Computed values

Compound, Symmetry, Case, Functional, Remark, Result
dissociative attachment process e + OsO2F → O⁻ + OsOF in the gas phase, -, -, r2SCAN-D4//ωB97X-D3(BJ), not checked against measurements, thermochemical threshold energy at 0 K 5.30 eV
non-crystalline In–Ga–Zn oxide with [In]:[Ga]:[Zn] = 3:1:1, -, "In atom (bonded to 6 O; 3.54 Å from the defect) at an O vacancy (charge 0; the missing O was bonded to 3 In and 1 Ga; nearest metals In at 1.7 Å, Ga at 1.7 Å, In at 2.6 Å, In at 2.8 Å and In at 3.5 Å)", HSE06 on r2SCAN geometries, "such values missed their lab check, which had only other elements; a learned potential made the glass", quadrupole coupling C_Q of ¹¹⁵In -153 MHz
gas-phase reaction GaCl2(OiPr) → GaCl2 + OiPr, -, -, a collision-limit estimate on PBE0-D3(BJ), not checked against measurements, log10 of an upper bound on the high-pressure rate constant in s⁻¹ (200 °C) -18.7; log10 of an upper bound on the high-pressure rate constant in s⁻¹ (300 °C) -12.0; log10 of an upper bound on the high-pressure rate constant in s⁻¹ (400 °C) -7.3
WRh3, P63/mmc, relaxed using the r2SCAN functional, PBEsol + Boltzmann transport with a constant mean free path, the same calculation in r2SCAN missed its lab check, ordinary weak-field Hall coefficient at 295 K (negative if electron-like) (field along a) 0.489 ×10⁻¹⁰ m³/C; ordinary weak-field Hall coefficient at 295 K (negative if electron-like) (field along c) 2.22 ×10⁻¹⁰ m³/C; ordinary weak-field Hall coefficient at 295 K (negative if electron-like) (averaged over directions) 1.07 ×10⁻¹⁰ m³/C
InP (F-43m) with Cd on 3.12% of the In sites (6.1×10²⁰ cm⁻³), -, "periodic array of neutral dopants, at the undoped r2SCAN+rVV10 lattice, no spin-orbit coupling", LAK on r2SCAN geometries, not checked against measurements, shift of the valence band edge on doping (aligned at the host's cores) 0.085 eV; spectral weight kept by the valence band edge 96 %; share of the valence band edge on Cd 2.4 %; shift of the conduction band edge on doping (aligned at the host's cores) 0.059 eV; spectral weight kept by the conduction band edge 99 %; share of the conduction band edge on Cd 0.7 %
EtNH2 adsorbed on α-cristobalite SiO2(101) with 2.4 OSiMe3 and 2.4 OH per nm², -, "molecular adsorption, coverage 0.61 nm⁻²", r2SCAN+rVV10, "distant slab atoms move, so it may depend on the cell's size; one of several forms of this termination", deformation energy of the surface 0.40 eV; deformation energy of the adsorbate 0.00 eV; interaction energy of the deformed adsorbate and surface -1.29 eV; nonlocal dispersion term of the adsorption energy -0.34 eV
formation of surface-bound cyclopentadienyl and SiI2 from adsorbed cyclo[CH(SiI2)CHCHCHCH] on the Si termination of tetragonal MoSi2(112), -, -, harmonic transition-state theory on optB88-vdW//rev-vdW-DF2, the same calculation in rev-vdW-DF2 missed its lab check on barriers; the surface itself rearranges; a pose with a barely broken bond is lower, "log10 of the backward rate constant in s⁻¹ (300 °C, per site at unit coverages) 8.0"
zirconium trialuminide, I4/mmm, "tetragonal D0_23, Al excess of 0.2 at.%", RPBE + transition-state theory with r2SCAN vibrations, the same calculation in r2SCAN missed its lab check on diffusion in compounds; a lower path may exist, Arrhenius activation energy at 300 °C of the net-transport (not tracer) diffusivity of Al (in the basal plane) 2.45 eV; log10 of the net-transport (not tracer) diffusivity of Al in cm²/s at 100 °C (in the basal plane) -34.6; log10 of the net-transport (not tracer) diffusivity of Al in cm²/s at 300 °C (in the basal plane) -23.1; log10 of the net-transport (not tracer) diffusivity of Al in cm²/s at 400 °C (in the basal plane) -19.9
clean C54-TiSi2(001), -, "reaction MoCl5 → MoCl4* + Cl* at a full inhibitor layer of aniline (bound by aniline → C6H6N* + H*; 4.5 per nm²), surface cell area 1.57 nm², p = 10 Pa", transition-state theory on r2SCAN+rVV10, "not checked against measurements; from a constrained structure, not a true saddle; other bonds change too; the adsorbed precursor is ionized, so this holds only at about one per cell; the inhibitors move aside, over an unknown barrier; the slab has a lower form; the top may be a constrained point on the way into the layer; with estimated vibrations", log10 of the prefactor of the reaction from the adsorbed state in s⁻¹ (400 °C) 12.6; log10 of the rate constant of the reaction from the adsorbed state in s⁻¹ (400 °C) -5.6
the reaction CHC(O)CHCO* → CC(O)CHCO* + H* on Ru(10-11), -, -, r2SCAN+rVV10//rev-vdW-DF2, the same calculation in rev-vdW-DF2 missed its lab check, activation barrier from the adsorbed reactant 0.47 eV
solid Ga2(C5H10N)2H4 (C5H10N has SMILES C1CC[N-]CC1), -, "molecular crystal, space group P21/c, 2 formula units per primitive cell", rev-vdW-DF2, -, density 1.535 g/cm³; lattice constant along the unique axis 6.026 Å; lowest optical phonon wavenumber at Γ 31 cm-1
CH3CHCH2 adsorbed on Mo(321), -, -, r2SCAN+rVV10//rev-vdW-DF2, the same calculation in rev-vdW-DF2 missed its lab check, adsorption energy (negative if bound) -2.04 eV; formation energy (against CH4(g) and H2(g)) 1.12 eV
diamond cubic Si, Fd-3m, "Sb on Si's site next to interstitial Si, charge 0, spin 1/2, about Cs symmetry, nucleus: Si with 4 Si at 2.29 to 2.44 Å, part of the defect, 3.05 Å from the atom with the most spin", HSE06, the isotropic part lacks core polarization, principal ²⁹Si hyperfine value (smallest in size) -0.01 MHz; principal ²⁹Si hyperfine value (middle in size) 0.50 MHz; principal ²⁹Si hyperfine value (largest in size) -23.7 MHz
Rh2Si, Pnma, Si vacancy, PBEsol, the same calculation in r2SCAN missed its lab check on diffusion in compounds, "migration barrier (along a) 2.79 eV; activation energy of diffusion, formation plus migration (along a, stoichiometric crystal at 300 °C) 4.51 eV"
Cu2O(100) with 5.6 bridging OH per nm² (a model of copper's native oxide), -, "reaction CoCp(CO)2 → C7H4CoO2* + H* (by C-H scission; CoCp(CO)2 = dicarbonyl(cyclopentadienyl)cobalt), 1.43 nm² cell", HSE06-D3(BJ)//r2SCAN+rVV10, not checked against measurements, "reaction energy (from the separated reactants to the adsorbed products, with the surface annealed) -0.96 eV"
gas-phase dissociation AuMe(CNMe) → AuMe + CNMe, -, CNMe: methyl isocyanide, PBE0-D3(BJ)//ωB97X-D3(BJ), not checked against measurements, bond dissociation energy at 0 K 1.93 eV
single gas-phase pair of neutral K and Sr atoms, -, "lowest-lying state found, unrestricted orbitals", scalar-relativistic r2SCAN, -, net number of unpaired spins (3.5 Å apart) 1; net number of unpaired spins (3.75 Å apart) 1; net number of unpaired spins (4 Å apart) 1
"Ti-doped InGaZnO4 (R3m, 25% of Ga sites substituted, 3.1×10²¹ cm⁻³)", -, "Ga/Zn layer-ordered crystal, periodic neutral dopants, pristine r2SCAN cell, no SOC", TASK on r2SCAN geometries, "not checked against measurements; dopant states pin the Fermi level, so the carrier count is an estimate", magnetic moment per dopant 0.56 μB; magnetic moment on Ti 0.50 μB; magnetic moment on Ti's neighbors -0.06 μB
cubic indium oxide, -, "Ge_In-N_O pair, charge +1, spin 1/2, on the In site with 6 O at a mean 2.18 Å, about C1 symmetry, nucleus: In with 5 O at 2.10 to 2.26 Å and 1 N at 2.50 Å, 2.5 Å from the atom with the most spin", HSE06, this charge is never the stable one, quadrupole coupling eQVzz/h of ¹¹⁵In -181 MHz; field-gradient asymmetry η 0.44; net spin on the atom (in its Voronoi cell) 0.012 electrons; net s spin on the atom (in its PAW sphere) -0.007 electrons; net p spin on the atom (in its PAW sphere) 0.002 electrons; net d spin on the atom (in its PAW sphere) 0.012 electrons
the gas-phase dissociation Al(CH2tBu)Cl2 → AlCl2 + CH2tBu, -, -, ωB97M-V//ωB97X-D3(BJ), not checked against measurements, bond dissociation energy at 0 K 3.55 eV
clean monoclinic HfO2(-111) surface, -, "band of the rock of CH3 bonded to N (the 2nd highest in wavenumber of 3 such; 3 modes per cell) at the reacting site after the step SiMe3(NMe2) → SiMe3* + NMe2*, cell area 1.3 nm²", r2SCAN+rVV10, not checked against measurements; the product may have lower forms, "infrared intensity (per cell, field normal to the surface) 3.4 km/mol"
Li2CdSn, Fm-3m, relaxed using the r2SCAN functional, HSE06, the lattice has imaginary phonons at 295 K in one or more functionals, product ρλ of resistivity and mean free path (constant mean free path) 12.7 ×10⁻¹⁶ Ω m²
gas-phase dissociative ionization e⁻ + Mo(NtBu)2Me2 → Mo(NtBu)2Me⁺ + CH3 + 2 e⁻, -, -, B2GP-PLYP-D3(BJ)//ωB97X-D3(BJ), not checked against measurements, thermochemical threshold energy at 0 K 9.16 eV
am-Al2O3 with a surface OH concentration of 7.2 per nm², -, "surface Al atom (bonded to 5 O, and to F of the adsorbate; 3.5 Å below the adsorbate-free surface's top heavy atom) beside intact adsorbed ClF3, adsorbed at a surface density of 0.90 × 10¹⁴ per cm²", HSE06 ΔSCF on r2SCAN+rVV10 geometries, "its lab check passed, but had no case like this; one small patch, and a learned potential made the glass; the surface is metastable, as it has a lower form; at best metastable, as a reacted form is lower", core-level Al 2p3/2 binding-energy shift (relative to the substrate's own line) 0.09 eV